DFT results

With r²SCAN, we obtain for the strontium aluminum silicide Sr2Al3Si4 (No. 64) a plasma frequency of 3.46 eV, a Fermi-surface rms average of vF of 5.37 ×10⁵ m/s, an electrical resistivity times electron MFP of 24.8 ×10⁻¹⁶ Ω m², a minimum plasma frequency of 2.01 eV, a largest intraband plasma frequency of 4.43 eV and a best-axis ρλ of 17.0 ×10⁻¹⁶ Ω m².
Calculations on the Li-Tl-Pb compound Li4Tl3Pb (No. 139) with r²SCAN yield a plasma frequency of 7.23 eV, a Fermi-surface rms average of vF of 10.9 ×10⁵ m/s, an electrical resistivity times electron MFP of 11.0 ×10⁻¹⁶ Ω m², a minimum plasma frequency of 6.66 eV, a largest intraband plasma frequency of 8.25 eV and a best-axis ρλ of 9.25 ×10⁻¹⁶ Ω m².
With r²SCAN, we obtain for the Cu-Zr-In compound Cu2ZrIn (No. 194) a plasma frequency of 3.52 eV, a Fermi-surface rms average of vF of 4.72 ×10⁵ m/s, an electrical resistivity times electron MFP of 19.8 ×10⁻¹⁶ Ω m², a minimum plasma frequency of 3.30 eV, a largest intraband plasma frequency of 3.93 eV and a best-axis ρλ of 15.1 ×10⁻¹⁶ Ω m².
Calculations on the nickel iridium germanide NiIr2Ge3 (No. 167) with r²SCAN yield a plasma frequency of 5.35 eV, a Fermi-surface rms average of vF of 6.86 ×10⁵ m/s, an electrical resistivity times electron MFP of 12.4 ×10⁻¹⁶ Ω m², a minimum plasma frequency of 4.44 eV, a largest intraband plasma frequency of 5.75 eV and a best-axis ρλ of 11.0 ×10⁻¹⁶ Ω m².
With r²SCAN, we obtain for AuSe (C2/c) a plasma frequency of 4.80 eV, a Fermi-surface rms average of vF of 8.95 ×10⁵ m/s, an electrical resistivity times electron MFP of 20.0 ×10⁻¹⁶ Ω m², a minimum plasma frequency of 2.01 eV, a largest intraband plasma frequency of 7.74 eV and a best-axis ρλ of 7.98 ×10⁻¹⁶ Ω m².
Calculations on BBr6Sc4 (No. 55) with r2SCAN+rVV10 yield a plasma frequency of 1.43 eV, a Fermi-surface rms average of vF of 2.56 ×10⁵ m/s, an electrical resistivity times electron MFP of 63.1 ×10⁻¹⁶ Ω m², a minimum plasma frequency of 0.52 eV, a largest intraband plasma frequency of 2.36 eV and a best-axis ρλ of 23.9 ×10⁻¹⁶ Ω m².
With r²SCAN, we obtain for the Sr-Cu-Sn compound SrCu9Sn4 (No. 140) a plasma frequency of 3.05 eV, a Fermi-surface rms average of vF of 5.71 ×10⁵ m/s, an electrical resistivity times electron MFP of 31.9 ×10⁻¹⁶ Ω m², a minimum plasma frequency of 2.71 eV, a largest intraband plasma frequency of 3.21 eV and a best-axis ρλ of 28.8 ×10⁻¹⁶ Ω m².
Calculations on Y8Rh3Pt2 (Cmmm) with r²SCAN yield a plasma frequency of 3.33 eV, a Fermi-surface rms average of vF of 3.43 ×10⁵ m/s, an electrical resistivity times electron MFP of 17.0 ×10⁻¹⁶ Ω m², a minimum plasma frequency of 2.90 eV, a largest intraband plasma frequency of 3.62 eV and a best-axis ρλ of 14.5 ×10⁻¹⁶ Ω m².
Calculations on the Hf-Ta-Mn compound HfTaMn (No. 107) with r²SCAN yield a plasma frequency of 4.74 eV, a Fermi-surface rms average of vF of 4.06 ×10⁵ m/s, an electrical resistivity times electron MFP of 9.73 ×10⁻¹⁶ Ω m², a minimum plasma frequency of 3.64 eV, a largest intraband plasma frequency of 5.20 eV and a best-axis ρλ of 7.88 ×10⁻¹⁶ Ω m².
With r²SCAN, we obtain for dhcp cobalt metal a plasma frequency of 7.11 eV, a Fermi-surface rms average of vF of 5.80 ×10⁵ m/s, an electrical resistivity times electron MFP of 7.22 ×10⁻¹⁶ Ω m², a minimum plasma frequency of 7.09 eV, a largest intraband plasma frequency of 7.11 eV and a best-axis ρλ of 7.06 ×10⁻¹⁶ Ω m².
With r2SCAN+rVV10, we obtain for the cesium strontium indium antimonide Cs2SrInSb2 (No. 72) a plasma frequency of 1.74 eV, a Fermi-surface rms average of vF of 4.23 ×10⁵ m/s, an electrical resistivity times electron MFP of 69.8 ×10⁻¹⁶ Ω m², a minimum plasma frequency of 0.60 eV, a largest intraband plasma frequency of 2.55 eV and a best-axis ρλ of 33.4 ×10⁻¹⁶ Ω m².
With r²SCAN, we obtain for Sc4CSe (C2/c) a plasma frequency of 1.84 eV, a Fermi-surface rms average of vF of 1.88 ×10⁵ m/s, an electrical resistivity times electron MFP of 29.6 ×10⁻¹⁶ Ω m², a minimum plasma frequency of 1.27 eV, a largest intraband plasma frequency of 2.19 eV and a best-axis ρλ of 21.8 ×10⁻¹⁶ Ω m².